Computed values

PBEsol predicts that tetragonal intermetallic TiCoCuAl in No. 99 (-0.5% uniaxial strain parallel to [100]) has a density of states within about 0.2 eV of the Fermi energy of 0.699 states/eV per atom, a mean Fermi velocity ⟨v_F⟩ of 3.027 10⁵ m/s, an energy relative to the unstrained structure of 0.170 meV per atom and a uniaxial stress (tension positive) of -0.810 GPa. PBEsol gives ZrVSiGe in Pmm2 a ρ_calc of 6.304 g cm⁻³, a nearest-neighbor distance averaged over all atoms of 2.561 angstrom, a lattice parameter a of 3.615 angstrom, a b lattice parameter of 7.318 angstrom, a unit cell dimension c of 4.837 angstrom and a ⟨d_NN⟩ (V site, 10-fold coordination) of 2.729 angstrom.